pristine Cu(111), reaction Ru(EtCp)2 → C14H17Ru* + H* (by C-H scission; Ru(EtCp)2 = bis(ethylcyclopentadienyl)ruthenium) at a full inhibitor layer of iodoethane (bound by EtI → C2H5* + I*; 2.7 per nm²), less one molecule per cell,, 1.48 nm² supercell by rev-vdW-DF2//r2SCAN+rVV10 (remark: not checked against measurements; an unconfirmed saddle) => transition-state energy (relative to the separated reactants) 0.21 eV, activation barrier (from the adsorbed state) 1.14 eV, shift of the transition-state energy by the inhibitor (inhibited less uninhibited surface, each at its best site) -0.13 eV
wurtzite AlN doped with La (16.7% of all cation sites), with the dopants filling adjacent c-planes in sequence, σ = 0, Al₄₀La₈N₄₈ supercell, monodomain by r2SCAN+rVV10 (remark: not checked against measurements) => piezoelectric constant e33 1.33 C/m², piezoelectric constant e31 -0.48 C/m², piezoelectric constant e15 -0.75 C/m², piezoelectric constant e31,f of a clamped film -0.97 C/m²
single Co adatom on Ru(0001) covered by one pseudomorphic Pt layer by transition-state theory on PBEsol with r2SCAN+rVV10's prefactor (remark: not checked against measurements; the added element's arrangement is assumed; only a scale, as the barrier is under 3 kT) => rate per path of hopping in the easiest direction (250 °C) 2.1e+11 s⁻¹, rate per path of hopping in the easiest direction (400 °C) 3.6e+11 s⁻¹
CHCHCHCHCHO(a) → CCHCHCHCHO(a) + H(a) on the Ni(111) facet by harmonic transition-state theory on optB88-vdW//rev-vdW-DF2 (remark: the same calculation in rev-vdW-DF2 missed its lab check on barriers) => log10 of the forward rate constant in s⁻¹ (200 °C) 7.7, log10 of the forward rate constant in s⁻¹ (300 °C) 8.8, log10 of the forward rate constant in s⁻¹ (400 °C) 9.6, log10 of the backward rate constant in s⁻¹ (300 °C, per site at unit coverages) 8.2